Calculated properties

Hg3ZnCdSeTe4 (Cm), +2.4% biaxial strain in the (010) plane by PBE -> lattice constant a 24.32 Å, lattice parameter b 4.490 Å, lattice constant c 6.635 Å, D_calc 6.520 g/cm3, mean nearest-neighbour (NN) spacing 2.764 Å, minimum first-shell distance around Se 2.728 Å
RuFe4 (Fmmm), applied [001]–[100] shear of +3.6% by PBEsol -> mean nearest-neighbour (NN) spacing 2.380 Å, minimum first-shell distance around Fe 2.353 Å, longest Fe bond length in the first coordination shell 2.950 Å
Ga2TeSe, sheet by r²SCAN+D3(BJ) (remark: doubtful) -> EA 3.60 eV
6H-silicon carbide (P63mc), initial space group P63mc by PBEsol -> incompressibility 223 GPa; vs expt.: bulk modulus 230.2 GPa (6H, pressure derivative fixed at 4, XRD)
Sr2HfZrO6 (P4/mmm) by revTPSS -> computed direct gap Eg,dir 3.869 eV
Zr2SiN4 (Imma) by PBEsol -> D_calc 5.407 g/cm3, mean nearest-neighbour (NN) spacing 2.000 Å, lattice constant a 5.861 Å, lattice parameter b 6.323 Å, lattice constant c 8.837 Å, average first-shell bond length around the Zr site 2.133 Å
Gd2FeNi3 (P63/mmc) by PBE+U -> average volume per atom 16.1 A^3/atom
cubic barium chloride, +1.5% [001] uniaxial strain, lateral dimensions fixed by PBEsol (remark: doubtful) -> conduction-band effective mass 0.40 mₑ
BiVO3 (P4mm) by PBE -> magnetization M 0.37 μB per atom
Ba3P6N8O6 (P-3), applied [1-100]–[11-20] shear of +4.5% by HSE06@PBE -> computed Eg 5.99 eV
Ti2TaHfSi4 (Pmmm), +1% equibiaxial strain in (001) by PBEsol -> average volume per atom 15.4 A^3/atom
K3Cl2I (P-6m2), at 4 GPa by GW (G₀W₀@LDA) -> computed direct gap Eg,dir 5.569 eV